DFT results

| formula | symmetry | measured | theory | E_f [eV per atom] |
|---|---|---|---|---|
| FeSnO3(OH) | Pmc21 | - | r²SCAN+U | -1.61 |
| Li3RuCu3 | P-3 | - | r2SCAN meta-GGA | 0.20 |
| Pt5Ga3 | Cmmm | - | r2SCAN meta-GGA | -0.59 |
| Sm2ZrN2S2 | R-3m | - | r²SCAN+rVV10 | -1.65 |
| SrCa(O2)3 | Pm-3 | - | GGA-PBE | -1.38 |
| Mg2NiRh4PtB2 | P4/mbm | - | r2SCAN meta-GGA | -0.49 |
| Ce2Pt | Pnma | - | r2SCAN meta-GGA | -0.81 |
| cadmium sulphate | Cmcm | CdSO4 (Pmn21): formation enthalpy = -933.4 kJ/mol (single crystal, 298 K) | r²SCANh | -1.55 |
| Cs5K2Fe2F11 | Cm | - | r²SCAN+U | -2.82 |
| ordered Na0.5Li0.5AlSe2 | I-4 | - | HSEsol | -1.19 |
| Mn2V3O8 | C2/m | - | r²SCAN+U | -2.35 |
| LiFe2F6 | P42/mnm | - | GGA-PBE | -2.32 |